According to HSE06, an Ag dopant on a Cu site (site 1 of 3) in Au₃Cu₅ (space group Cmmm, #65) (1 in 20) has a density of states N(E) averaged over approximately EF ± 0.4 eV of 0.214 states/eV per atom. At the PBEsol level, Mg2MnPd3 (space group P-3m1) (remark: not the ground state) shows a total magnetic moment per atom of 0.7 μB/atom. According to r2SCAN+rVV10, the (11-20) surface of Ca3N2 (space group P-3m1) (9.6 Å film) has a specific surface energy of 1.2 J/m2. According to PBEsol, ordered V₂Mo₀.₇₅W₀.₂₅Ni (space group I4/mmm, #139) (remark: doubtful: the cell and its end members may not have kept one structure) has an E_mix (ref. V₂MoNi and V₂WNi, both P4/mmm) of 0.134 meV per atom.